Simulation summary

crystal  space group  theory  remark  excess enthalpy over a mechanical mixture of P4/mmm MgRhCu2 and P4/mmm MgPtCu2 [meV per atom]
Mg2PtRhCu4  I4/mmm  LDA  doubtful: it includes the strain energy of another functional's geometry  -0.957